Calculated properties

crystal; space group; system; method; remark; direct multiphonon capture cross-section at 300 K (electron capture at charge 0) [cm²]
HfO2; Pca2_1, No. 29; Vac_{O}, O site, CN = 4 (Hf), d_avg = 2.18 Å, M = 0 μB (q = 0), 1 μB (q = -1); DD-r2SCAN + one-dimensional multiphonon theory with HSE06 coupling; "from an extrapolated curve; such values missed their lab check badly, and real capture can be far faster"; 4.6e-15